Computed values

* AuYSi (space group P6$_{3}$/mmc): DFT (r2SCAN) D(E$_{F}$) 0.437 per eV per atom
* Tc$_{4}$H$_{3}$ (space group Fd-3m): DFT (r2SCAN) net magnetic moment μ 0.0 μB per atom
* KNaS (space group P4/nmm): DFT (r2SCAN) formation energy -1.3 eV/atom
* ZrAlSi (space group Cmcm): DFT (r2SCAN) logarithmic moment ω$_{log}$ of the Eliashberg spectral function at the r2SCAN level 21.7 meV, r2SCAN London penetration depth λ$_{L}$ in the clean limit 51 nm, clean-limit coherence length (r2SCAN) 695 nm, r2SCAN product λ⟨ω²⟩ of EPC constant and mean square phonon frequency 304 meV²